DFT results

[PBEsol] CsInI₃ [R-3, #148], biaxially strained by +0.75% in the (0001) plane: lattice constant a = 8.586 Å, lattice constant c = 20.59 Å, density = 4.762 g/cm³, mean distance to the nearest neighbour = 3.219 Å, shortest distance from Cs to its first shell of neighbours = 4.069 Å, longest distance from Cs to its first shell of neighbours = 4.517 Å
[r²SCAN] Mo₃InO₉ [P6mm, #183], +1.2% uniaxial strain parallel to [0001]: lattice constant a = 7.269 Å, lattice constant c = 4.099 Å, density = 4.839 g/cm³, mean distance to the nearest neighbour = 1.885 Å, shortest distance from Mo to its first shell of neighbours = 1.709 Å, longest distance from Mo to its first shell of neighbours = 1.925 Å
[r²SCAN] InGa2 [I4/mmm]: lattice constant a = 3.141 Å, lattice constant c = 12.60 Å, density = 6.791 g/cm³, mean distance to the nearest neighbour = 2.951 Å, shortest distance from In to its first shell of neighbours = 3.141 Å, longest distance from In to its first shell of neighbours = 3.163 Å
[HSE06] MgPb₄SSe₄ [I4/m, #87], biaxially strained by -1% in the (001) plane: lattice constant a = 9.359 Å, lattice constant c = 6.105 Å, density = 7.460 g/cm³, mean distance to the nearest neighbour = 2.795 Å, shortest distance from S to its first shell of neighbours = 2.875 Å, longest distance from S to its first shell of neighbours = 3.053 Å
[HSE06+D3] iodine pentafluoride [Cmc2₁, #36], biaxially strained by +3% in the (001) plane: lattice constant a = 6.854 Å, lattice constant b = 7.385 Å, lattice constant c = 8.397 Å, density = 3.468 g/cm³, mean distance to the nearest neighbour = 1.863 Å, shortest distance from F to its first shell of neighbours = 1.816 Å; vs measured: unstrained IF5 (C2/c): density 3.678 g/cm³ (273.15 K)
[HSE06] Cs₂KSnOF₅ [I4mm, #107], -0.8% uniaxial strain parallel to [110]: lattice constant a = 6.553 Å, lattice constant c = 9.370 Å, density = 4.413 g/cm³, mean distance to the nearest neighbour = 2.299 Å, shortest distance from Sn to its first shell of neighbours = 1.897 Å, longest distance from Sn to its first shell of neighbours = 2.050 Å
[r²SCAN] In₂Ga₃As₃Sb₂ [R3m, #160], -0.75% uniaxial strain parallel to [0001]: lattice constant a = 4.272 Å, lattice constant c = 52.08 Å, density = 5.489 g/cm³, mean distance to the nearest neighbour = 2.555 Å, shortest distance from Sb to its first shell of neighbours = 2.631 Å, longest distance from Sb to its first shell of neighbours = 2.792 Å
[r²SCAN] Ag₂PbSnO₄ [P-6m2, #187], 12 GPa: lattice constant a = 3.802 Å, lattice constant c = 9.681 Å, density = 8.299 g/cm³, mean distance to the nearest neighbour = 2.107 Å, shortest distance from Sn to its first shell of neighbours = 1.926 Å, longest distance from Sn to its first shell of neighbours = 1.926 Å
[HSE06] Cs₂Li₄UO₆ [P-3m1, #164]: lattice constant a = 6.174 Å, lattice constant c = 5.802 Å, density = 5.441 g/cm³, mean distance to the nearest neighbour = 2.231 Å
[r²SCAN] Rb2Au6SnGe [R3m]: lattice constant a = 7.024 Å, lattice constant c = 18.46 Å, density = 9.751 g/cm³, mean distance to the nearest neighbour = 2.764 Å
[HSE06] 27H-silicon carbide [P3m1, #156], biaxially strained by +0.5% in the (0001) plane: lattice constant a = 3.089 Å, lattice constant c = 67.79 Å, density = 3.209 g/cm³, mean distance to the nearest neighbour = 1.887 Å, shortest distance from C to its first shell of neighbours = 1.886 Å, longest distance from C to its first shell of neighbours = 1.892 Å; vs measured: unstrained SiC (27H, P3m1): a = 3.079, c = 67.996 Å; unstrained SiC (α, P63mc): density 3.214 g/cm³
[PBEsol] Fe₃Ir₃Co₈ [Cmmm, #65], +3% uniaxial strain parallel to [010]: lattice constant a = 3.573 Å, lattice constant b = 25.57 Å, lattice constant c = 3.538 Å, density = 12.49 g/cm³, mean distance to the nearest neighbour = 2.470 Å, shortest distance from Ir to its first shell of neighbours = 2.514 Å